{"formula": "C12H12Br4CuN2", "sg": "P-1", "case": "at 2 GPa", "xc": "PBEsol+DMFT", "maximum dynamically screened moment of a d shell in the paramagnetic state [μB]": 0.207, "instantaneous d-shell moment (maximum over sites) [μB]": 0.552}
{"formula": "trigonal Ge₂Ga₂S₅", "sg": "#164", "case": "(0001) plane strained biaxially by -1.2%", "xc": "HSE06", "theoretical bandgap [eV]": 0.00}
{"formula": "tetragonal CrNi₆Al", "sg": "#123", "xc": "PBEsol", "atomic volume [A^3/atom]": 10.7}
{"formula": "NbSnS2Se2", "sg": "P-3m1", "case": "+1% biaxial strain in the (0001) plane", "xc": "rev-vdW-DF2", "atomic volume [A^3/atom]": 22.5}